r²SCAN predicts that a (001)-oriented film of AlBiO₃ (roughly 10 angstroms thick, using the ordered phase's crystallographic axes, outermost bismuth atoms replaced by gallium) has an IP of 5.43 eV.
PBEsol gives the (110) Ti₃Ca₂O₈ surface in C2/m, #12 (10.4 Å thick film) an IP of 6.08 eV.
r²SCAN gives a (110)-oriented film of BiTl₅Te₄ (roughly 9 angstroms thick, using the ordered phase's crystallographic axes, outermost thallium atoms replaced by rubidium) an IP of 3.88 eV.
r²SCAN+rVV10 gives a 2D sheet of PtS₂Cl₂ in C2/m, #12 (3-layer) an IP of 7.04 eV.
LDA predicts that the (100) MoGaO₄F surface in P4/nmm, #129 (13.6 Å thick film) has an IP of 8.35 eV.
HSE12 predicts that the (110) Al₂Sr₃Ge₄ surface in C2/m, #12 (7.9 Å thick film) has an IP of 3.09 eV.
HSE06 predicts that the (010) Ga₃BNAs₃ surface in Cm, #8 (5.5 Å thick film) has an IP of 5.37 eV.
PBEsol gives the (11-20) surface of RbPtO6I in P312 (5.2 Å film) an IP of 5.88 eV.